- Ca2CeHfAs4 (space group P2/m): r2SCAN meta-GGA distance between the nearest hafnium and arsenic atoms 2.75 angstrom, distance between the nearest cerium and arsenic atoms 2.88 angstrom, distance between the nearest calcium and arsenic atoms 2.94 angstrom
- Sc6Zr2O (space group C2/m): r2SCAN meta-GGA distance between the nearest scandium and oxygen atoms 2.20 angstrom, minimum Sc–Sc interatomic distance 2.90 angstrom, distance between the nearest scandium and zirconium atoms 3.08 angstrom
- YZnSi (space group I4_1md): r2SCAN meta-GGA distance between the nearest zinc and silicon atoms 2.35 angstrom, distance between the nearest yttrium and zinc atoms 3.11 angstrom
- IrSn4 (space group I4_1/acd): r2SCAN meta-GGA distance between the nearest iridium and tin atoms 2.76 angstrom
- Cs2VCl4F2 (space group C2/m): r2SCAN+U+rVV10 distance between the nearest vanadium and fluorine atoms 1.78 angstrom, distance between the nearest vanadium and chlorine atoms 2.35 angstrom, distance between the nearest cesium and fluorine atoms 3.14 angstrom
- Hf2CoAs2 (space group P63/mmc): r2SCAN meta-GGA distance between the nearest cobalt and arsenic atoms 2.30 angstrom, distance between the nearest hafnium and arsenic atoms 2.71 angstrom
- AcCm3N4 (space group Amm2): r2SCAN meta-GGA nearest-neighbour distance d(Cm–N) 2.32 angstrom, distance between the nearest actinium and nitrogen atoms 2.61 angstrom
- CoNi2Zn (space group Pmmm): r2SCAN meta-GGA minimum Ni–Ni interatomic distance 2.45 angstrom, distance between the nearest cobalt and nickel atoms 2.47 angstrom, distance between the nearest nickel and zinc atoms 2.52 angstrom
- C14H8Cl4N2OS (space group P-1): r2SCAN+rVV10 distance between the nearest carbon and chlorine atoms 1.72 angstrom
- BaPt2In2 (space group I4/mmm): r2SCAN meta-GGA distance between the nearest platinum and indium atoms 2.70 angstrom, distance between the nearest barium and platinum atoms 3.57 angstrom
- SiHTe (space group C2/m): r2SCAN+rVV10 distance between the nearest silicon and hydrogen atoms 1.49 angstrom, distance between the nearest silicon and tellurium atoms 2.52 angstrom
- Rh3Pt8Cu2 (space group P-1): r2SCAN meta-GGA distance between the nearest platinum and copper atoms 2.67 angstrom, distance between the nearest rhodium and platinum atoms 2.67 angstrom, minimum Pt–Pt interatomic distance 2.70 angstrom